Hf4TaSe5Te5 (P3m1), Bi substituting for Hf (site 4 of 4), 1 in 12 | optB88-vdW | electronic DOS in a window of about ±0.4 eV centered on the Fermi energy 0.305 states/eV per atom
Ni₂Pd₃CoFe₂ (No. 160) | DFT-r2SCAN | electronic DOS in a window of about ±0.4 eV centered on the Fermi energy 0.913 states/eV per atom | degree of spin polarisation around E_F -63.72 % | largest on-site spin moment 3.048 μ_B
TiRu3Al2 (P4/mmm) | DFT-HSE06 | electronic DOS in a window of about ±0.4 eV centered on the Fermi energy 0.431 states/eV per atom
LaRhNiGa2 (P4/nmm) | DFT-r2SCAN | electronic DOS in a window of about ±0.4 eV centered on the Fermi energy 0.551 states/eV per atom
VZrCN (R-3m), neutral C vacancy, 32-atom cell | r²SCAN+SOC (remark: doubtful: the average over energy may be far from the value at the Fermi level itself, and can even change the other way) | electronic DOS in a window of about ±0.4 eV centered on the Fermi energy 0.447 states/eV per atom
Hf₆N₅ (No. 12) | DFT-r2SCAN | electronic DOS in a window of about ±0.4 eV centered on the Fermi energy 0.336 states/eV per atom
beta-Hg, neutral point defect Hᵢ, 32-atom supercell | HSE12s (remark: doubtful) | electronic DOS in a window of about ±0.4 eV centered on the Fermi energy 0.205 states/eV per atom
Zn₅YMg₇ (No. 5) | DFT (LDA) | electronic DOS in a window of about ±0.4 eV centered on the Fermi energy 0.334 states/eV per atom
Sc4IrBi2 (C2/c), Cu substituting for Ir, 1 in 4 | DFT-r2SCAN | electronic DOS in a window of about ±0.4 eV centered on the Fermi energy 0.579 states/eV per atom
Rh₄TiMg₃ (No. 123), point defect Pt(Rh), sublattice concentration 1/16 | DFT-r2SCAN | electronic DOS in a window of about ±0.4 eV centered on the Fermi energy 0.352 states/eV per atom
Hf₇C₃ (No. 166), neutral point defect v(C) (site 2 of 2), 30-atom supercell | DFT-PBEsol | electronic DOS in a window of about ±0.4 eV centered on the Fermi energy 0.657 states/eV per atom
Sn2Si6C7Ge (Cm), As substituting for C (site 2 of 7), 1 in 14 | r²SCAN+SOC | electronic DOS in a window of about ±0.4 eV centered on the Fermi energy 0.104 states/eV per atom
Sc4Ru3Ga (R-3m) | optB88-vdW | electronic DOS in a window of about ±0.4 eV centered on the Fermi energy 0.487 states/eV per atom
CuPtCoTi (No. 47), point defect Zn(Pt), sublattice concentration 1/8 | optB88-vdW | electronic DOS in a window of about ±0.4 eV centered on the Fermi energy 0.646 states/eV per atom
Sc₄GeTe₃ (No. 65), point defect Sb(Ge), sublattice concentration 1/4 | DFT-HSE06 | electronic DOS in a window of about ±0.4 eV centered on the Fermi energy 0.400 states/eV per atom
VMo₂WS₈ (No. 187) | DFT-PBEsol | electronic DOS in a window of about ±0.4 eV centered on the Fermi energy 0.156 states/eV per atom | degree of spin polarisation around E_F -19.29 % | largest on-site spin moment 0.890 μ_B